(2×1)-reconstructed Si(100) carrying one H on every dimer atom, etch step (*Si)2(*SiH)SiH + H2O(g) → (*Si)2SiH(OH) + *SiH2 (H2O breaking the Si-Si dimer bond), periodic surface cell, 1.18 nm² in area by RPBE//r²SCAN+rVV10 (remark: not checked against measurements) -> energy of adsorption before the reaction step (negative if bound) 0.11 eV, ΔE_rxn (separated reactants → product) -0.24 eV, reaction energy from the separated reactants to the product, at the best site found -0.30 eV
alpha-cristobalite SiO2 (101) surface bearing 4.9 F per square nanometre, etch step (*O)2SiF2 + H(g) → (*O)SiHF2 + *O• (H• breaking the Si-O back bond, from the Si side; once the site has reacted with 1 HF), periodic surface cell, 1.63 nm² in area by HSE06-D3(BJ)//r²SCAN+rVV10 with a ωB97M-V cluster correction (remark: not checked against measurements) -> energy of adsorption before the reaction step (negative if bound) -0.01 eV